Task: estimate the MACE-MPA-0 (machine-learned potential) result for Cu₂CdSiS₂Se₂ (C2).
Answer: polycrystalline shear modulus in the Voigt-Reuss-Hill approximation 23.06 GPa, Hill-averaged Young's modulus 61.54 GPa, polycrystalline Poisson's ratio ν (Hill average) 0.334, isotropic aggregate V_P 4.416 km/s, v_t (polycrystal) 2.204 km/s and Debye temperature Θ_D from the average sound velocity 265.1 K

Task: estimate the MACE-MPA-0 (machine-learned potential) result for MgIrCuGa (F4̄3m).
Answer: polycrystalline shear modulus in the Voigt-Reuss-Hill approximation 27.43 GPa, Hill-averaged Young's modulus 76.85 GPa, c11 136.9 GPa, c12 125.5 GPa, c44 66.66 GPa and polycrystalline Poisson's ratio ν (Hill average) 0.401